Q: What does hybrid DFT (HSE06) give for orthorhombic Ca2Pd2Si (Fdd2)?
A: The density of states N(E) averaged over approximately E_F ± 0.4 eV is 0.267 states/eV per atom.

Task: estimate the r2SCAN+D3(BJ) result for Br substituting for Se (3-fold site) in Sb3Se4 (R-3m) (1 in 16).
Answer: density of states N(E) averaged over approximately E_F ± 0.4 eV 0.410 states/eV per atom

Task: estimate the hybrid DFT (HSE06) result for a Zr dopant on a Nb site in cubic TaNbW2 (F-43m) (1 out of 8).
Answer: density of states N(E) averaged over approximately E_F ± 0.4 eV 0.636 states/eV per atom

Task: estimate the DFT (r2SCAN) result for a neutral Pd-on-Cu antisite (site 6 of 7) in orthorhombic Pd3Cu13 (Amm2) (supercell of 32 atoms).
Answer: density of states N(E) averaged over approximately E_F ± 0.4 eV 0.310 states/eV per atom

Q: What does TM give for a Mn dopant on a Rh site in tetragonal CaRhN (P42/mmc) (1 out of 8)?
A: The density of states N(E) averaged over approximately E_F ± 0.4 eV is 0.402 states/eV per atom, the near-E_F spin polarization is -0.18 %, the M_tot per cell is 2.667 μB and the maximum atom-resolved spin moment is 3.219 μB.

Task: estimate the DFT (r2SCAN) result for tetragonal Hf5ScRu4Ga2 (I4/mmm).
Answer: density of states N(E) averaged over approximately E_F ± 0.4 eV 0.453 states/eV per atom, Hill shear modulus 73.33 GPa, E_Hill 191.4 GPa, alloy formation enthalpy from the P4/mmm parent compounds Sc3Ru2Ga and Hf3Ru2Ga -17.76 meV per atom, ν_VRH 0.305 and longitudinal wave speed c_L in a polycrystal 4.687 km/s

Task: estimate the SCAN+rVV10 result for ScRh2Ni (P4/mmm).
Answer: density of states N(E) averaged over approximately E_F ± 0.4 eV 0.977 states/eV per atom

Q: What does hybrid DFT (HSE06) give for a W dopant on a Ta site in tetragonal TaNbMo2 (P4/mmm) (1 out of 8)?
A: The density of states N(E) averaged over approximately E_F ± 0.4 eV is 0.551 states/eV per atom.

Task: estimate the r2SCAN+rVV10 result for rhombohedral HfTa2NbC4 (R3m).
Answer: density of states N(E) averaged over approximately E_F ± 0.4 eV 0.288 states/eV per atom

Q: What does hybrid DFT (HSE06) give for tetragonal Co4Pt3Pd (P4/mmm) (remark: doubtful: the cell isn't fully relaxed)?
A: The density of states N(E) averaged over approximately E_F ± 0.4 eV is 0.461 states/eV per atom, the near-E_F spin polarization is -58.15 % and the maximum atom-resolved spin moment is 2.452 μB.

Task: estimate the r2SCAN+rVV10 result for a Bi dopant on a Sn site in tetragonal tin ditelluride (I4/mmm) (1 out of 10).
Answer: density of states N(E) averaged over approximately E_F ± 0.4 eV 0.513 states/eV per atom

Task: estimate the DFT-PBEsol result for a W dopant on a Mo site in hexagonal TiMoAlN (P63mc) (1 out of 8).
Answer: density of states N(E) averaged over approximately E_F ± 0.4 eV 0.578 states/eV per atom

Q: What does DFT (r2SCAN) give for monoclinic Rh3Co7 (Cm)?
A: The density of states N(E) averaged over approximately E_F ± 0.4 eV is 0.832 states/eV per atom, the near-E_F spin polarization is -57.21 % and the maximum atom-resolved spin moment is 2.047 μB.

Task: estimate the PBEsol+U result for a Cl dopant on a C site in rhombohedral nickel carbide (dopant: Cl, 25%).
Answer: density of states N(E) averaged over approximately E_F ± 0.4 eV 0.437 states/eV per atom

Task: estimate the optB88-vdW result for tetragonal WRuNi2 (P4/mmm).
Answer: density of states N(E) averaged over approximately E_F ± 0.4 eV 0.762 states/eV per atom

Q: What does optPBE-vdW give for triclinic TaW2MoS8 (P1)?
A: The density of states N(E) averaged over approximately E_F ± 0.4 eV is 0.263 states/eV per atom.

Q: What does r2SCAN+rVV10 give for a Mn dopant on a Co site in CsCl-type cobalt monosilicide (1 out of 16)?
A: The density of states N(E) averaged over approximately E_F ± 0.4 eV is 0.248 states/eV per atom, the near-E_F spin polarization is 1.86 %, the M_tot per cell is 13.75 μB and the maximum atom-resolved spin moment is 1.016 μB.

Task: estimate the HSE03 result for a Sn dopant on an In site in tetragonal Mg2TiRh4In (P4/mmm) (1 out of 4).
Answer: density of states N(E) averaged over approximately E_F ± 0.4 eV 0.203 states/eV per atom

Q: What does DFT-PBEsol give for tetragonal YCuIn5 (P4/mmm)?
A: The density of states N(E) averaged over approximately E_F ± 0.4 eV is 0.431 states/eV per atom.

Q: What does hybrid DFT (HSE06) give for a neutral Zr vacancy in monoclinic ZrTi2Al5 (C2/m) (supercell of 32 atoms)?
A: The density of states N(E) averaged over approximately E_F ± 0.4 eV is 0.405 states/eV per atom.

Task: estimate the AM05 result for hexagonal BaCu2Al3 (P6/mmm).
Answer: density of states N(E) averaged over approximately E_F ± 0.4 eV 0.370 states/eV per atom

Q: What does v2-sregTM give for a neutral Mg-on-Zn antisite in tetragonal MgPd2Zn (I4/mmm) (supercell of 32 atoms)?
A: The density of states N(E) averaged over approximately E_F ± 0.4 eV is 0.265 states/eV per atom.

Q: What does SCAN give for tetragonal TiAgAl2 (P4/mmm)?
A: The density of states N(E) averaged over approximately E_F ± 0.4 eV is 0.462 states/eV per atom.

Task: estimate the hybrid DFT (HSE06) result for an In dopant on a Ca site in hexagonal calcium ruthenium trioxide (P6322) (1 out of 6) (remark: doubtful: the cell isn't fully relaxed).
Answer: density of states N(E) averaged over approximately E_F ± 0.4 eV 0.222 states/eV per atom